Computed values

We ran r2SCAN+rVV10 on Cmcm CaTi2O4 (001)/F-43m BAs (100) (remark: this method failed a lab check: work of separation) and found that its ideal work of separation (W_sep) is 1.80 J/m2.
When Fm-3m SrF2 (110) on top of P-4m2 InGaAs2 (100) [zincblende (110)] is calculated with r2SCAN+rVV10 with HSE06 band edges, the valence band offset ΔE_v (positive if lower in InGaAs2) is -5.61 eV and the conduction band offset ΔE_c (positive if lower in InGaAs2) is 2.91 eV.
When Si0.25Ge0.625Sn0.125/Si0.75Ge0.25 on Si0.75Ge0.25(001) is calculated with HSE06 + SOC, the conduction band offset ΔE_c (positive if lower in Si0.25Ge0.625Sn0.125) is -0.153 eV, the valence band offset ΔE_v (positive if lower in Si0.75Ge0.25) is 0.786 eV, the calculated bandgap of Si0.25Ge0.625Sn0.125 is 0.387 eV and the calculated bandgap of Si0.75Ge0.25 is 1.02 eV.
When the GaAs1−xSbx (x = 0.4375)/AlAs heterojunction, pseudomorphic on In0.3125Ga0.6875As(001) is calculated with HSE06 + SOC, the conduction band offset ΔE_c (positive if lower in GaAs0.5625Sb0.4375) is 0.0538 eV, the valence band offset ΔE_v (positive if lower in AlAs) is 0.946 eV, the calculated bandgap of GaAs0.5625Sb0.4375 is 0.798 eV and the calculated bandgap of AlAs is 1.80 eV.
We ran r2SCAN meta-GGA on rhombohedral Cd2In3Sn3O12 (R3) and found that its bulk modulus K is 159 GPa.
We ran r2SCAN+rVV10 on P6_3/mmc Hf (0001)/Fm-3m CaF2 (111) (remark: this method failed a lab check: work of separation) and found that its ideal work of separation (W_sep) is 0.525 J/m2.
We ran r2SCAN+rVV10 with HSE06 band edges on Fm-3m Cu(100) on I41/a CaWO4(001), fit 2 (remark: this method failed a lab check: a barrier's change between two metals on one substrate) and found that its electron injection barrier is 0.832 eV and its hole injection barrier is 4.75 eV.
We ran r2SCAN+rVV10 on Mg(0001) on MgF2(101) (rutile structure) and found that its equilibrium interface separation d_eq is 2.09 angstrom.
When Pna2_1 BeSiN2 (010) on top of Fm-3m PbTe (110) is calculated with r2SCAN+rVV10 with HSE06 band edges, the valence band offset ΔE_v (positive if lower in PbTe) is -2.09 eV and the conduction band offset ΔE_c (positive if lower in PbTe) is 4.02 eV.
We ran r2SCAN meta-GGA on the rhombohedral Rh3InSn(02-21) surface (R-3m) and found that its surface energy per unit area is 1.32 J/m2.
When P-62m TaN (10-11)/F-43m ZnS (110) is calculated with r2SCAN+rVV10 (remark: this method failed a lab check: work of separation), the ideal work of separation (W_sep) is 1.58 J/m2.
When PtTe2 monolayer on a TiSe2 electrode is calculated with r2SCAN+rVV10, the rigid work of separation is 0.288 J/m2, the interfacial separation d_int is 3.40 angstrom, the contact work function is 5.52 eV and the vacuum level (VL) shift due to the added sheet is -0.631 eV.